First-principles data

At the rev-vdW-DF2 level, H<sub>2</sub>* on Ir(111) with C5H5 preadsorbed at 1.2 nm⁻² (1.61 nm² cell) (remark: this method missed its lab check on clean surfaces) shows an adsorption energy (negative if bound) of -0.09 eV.
According to r2SCAN, an O atom (bonded to 2 Ga and 1 Zn at 1.80 to 2.14 Å) in amorphous InGaZnO_x (In/Ga/Zn molar ratio 1/4/1) (defect-free, quenched sample 6) (remark: such values missed their lab check; a learned potential made the glass) has a quadrupole coupling C_Q of ¹⁷O of -4.72 MHz and a field-gradient asymmetry η of 0.49.
At the r²SCAN-D4//ωB97X-D3(BJ) level, the gas-phase dissociative electron attachment e⁻ + Zr(NMe2)3(SMe) → Zr(NMe2)2(SMe) + NMe2⁻ (remark: not checked against measurements) shows a thermochemical threshold energy at 0 K of 3.20 eV.
According to r²SCAN on HSE06 geometries, a Mg substitutional on In adjacent to a Ti substitutional on In in bixbyite indium oxide (Ia-3) (charge +1, spin 1/2, on the In site with 6 O at a mean 2.18 Å and the In site with 6 O at a mean 2.19 Å, about C1 symmetry, nucleus: O with 1 Ti at 1.93 Å and 3 In at 2.32 to 2.48 Å, 2.25 Å from the atom with the most spin) (remark: a lower, rearranged state exists; in a test radical the isotropic part was over 25% off the all-electron value) has an isotropic ¹⁷O hyperfine coupling a of -62.3 MHz and an axial ¹⁷O hyperfine coupling b (A∥ = a + 2b) of -51.1 MHz.
According to HSE06-D3(BJ)//r²SCAN+rVV10, the etch step F2(g) → 2 F (each on 1 Ge) (F2 breaking its F-F bond) on bare Ge(111), with adatoms and rest atoms (2×2) (1.66 nm² cell) (remark: its k-points omit Γ, so the gap may be too wide) has a calculated gap of the thin slab with its surface states (before the step) of 0.86 eV, a highest occupied level of the slab (before the step, relative to vacuum) of -4.87 eV, a lowest unoccupied level of the slab (before the step, relative to vacuum) of -4.01 eV and a calculated gap of the thin slab with its surface states (with the products adsorbed) of 0.80 eV.
According to LAK with a full core hole on r²SCAN geometries, an O atom (neighbours Zn at 2.00 Å (which has 4 O), In at 2.04 Å (4 O), In at 2.08 Å (5 O)) in underdense amorphous InGaZnO<sub>4</sub> of density 5.24 g/cm³ (defect-free, quenched sample 8, 1 eV broadening, energy scale calibrated to ZnO's measured peak) (remark: not checked against measurements; a learned potential made the glass) has a peak cross-section of the O K-edge absorption (1st of 2 peaks) of 0.86 Mb and a peak cross-section of the O K-edge absorption (2nd of 2 peaks) of 0.62 Mb.
According to r2SCAN, an O atom (bonded to 4 Zn; 2.52 Å from the defect) at interstitial H (charge -1; as H on metal; nearest metals Zn at 1.5 Å, Zn at 1.8 Å, Zn at 2.1 Å, Zn at 2.7 Å and Zn at 3.1 Å) in amorphous InZnO_x (In/Zn = 1/3) (remark: such values missed their lab check; a learned potential made the glass; usually not the lowest form at this charge) has a quadrupole coupling C_Q of ¹⁷O of 2.19 MHz and a field-gradient asymmetry η of 0.88.
According to rev-vdW-DF2, the step Si<sub>3</sub>H<sub>8</sub>* + Br* → SiH<sub>3</sub>SiH<sub>2</sub>SiH<sub>2</sub>* + HBr* on Si-terminated Mo<sub>3</sub>Si(110) at a pre-existing Br coverage of 7.4 per nm² (1.35 nm² cell) (remark: this method missed its lab check on clean surfaces' barriers; the barrier may be too high, as the path starts above the reactants' lowest state; the layer rearranges into a higher form than its reference, and a lower one may exist) has a reverse activation barrier from the separately adsorbed products of 1.79 eV.
At the optB88-vdW//rev-vdW-DF2 level, the reaction Cu(hfac)(vtms)* → Cu(hfac)* + vtms* on Cu(111) (hfac: hexafluoroacetylacetonate, vtms: vinyltrimethylsilane, SiC5H12) (remark: the same calculation in rev-vdW-DF2 missed its lab check; only an estimate, as no saddle converged) shows an activation barrier from the adsorbed reactant of 0.79 eV and an energy of the transition state relative to the gas-phase reactant of -0.78 eV.
According to PBEsol (partly with r²SCAN force constants) + T-matrix and Boltzmann transport, Co at an interstitial site in aluminum nitride (AlN) (charge -1, no free-carrier scattering, 1e20 defects/cm³, averaged over directions) (remark: the same calculation in r2SCAN missed its lab check on dopants that give free carriers; the defect's scattering is probably a little low; from a small supercell, whose images affect the defect strongly) has a lattice thermal conductivity at 300 K (free paths limited by boundaries to 20 nm) of 25.4 W/(m K), a lattice thermal conductivity at 300 K (free paths limited by boundaries to 100 nm) of 48.7 W/(m K) and a lattice thermal conductivity at 300 K (free paths limited by boundaries to 1000 nm) of 78.2 W/(m K).
At the r²SCAN on HSE06 geometries level, a Cu substitutional on Ge in rutile germanium dioxide (charge -2, spin 1/2, about C2h symmetry, nucleus: O with 2 Ge at 1.82 to 1.83 Å and 1 Cu at 1.95 Å, 1.95 Å from the atom with the most spin, mean of 2 alike) (remark: in a test radical the isotropic part was over 25% off the all-electron value) shows an isotropic ¹⁷O hyperfine coupling a of -61.5 MHz and an axial ¹⁷O hyperfine coupling b (A∥ = a + 2b) of -13.6 MHz.
At the r²SCAN molecular dynamics level, the recoil ejection of OH from the surface of rearranged form of hydroxylated hexagonal La2O3(0001), with OH (kick along the outward normal to the group OH as a whole, which has 2 O-La bonds to the surface and whose O lies 0.76 Å below the highest atom, 1.20 nm² cell at 0 K, one trajectory after a recoil of 6.239 eV) shows a magnetic moment within the OH's atomic spheres (at 6.49 fs) of 0.00 μB, a magnetic moment within the OH's atomic spheres (at 13.42 fs) of 0.00 μB, a magnetic moment within the OH's atomic spheres (at 19.66 fs) of 0.00 μB, a magnetic moment within the OH's atomic spheres (at 27.79 fs) of 0.00 μB, a magnetic moment within the OH's atomic spheres (at 36.62 fs) of 0.00 μB and a magnetic moment within the OH's atomic spheres (at 45.62 fs) of 0.00 μB.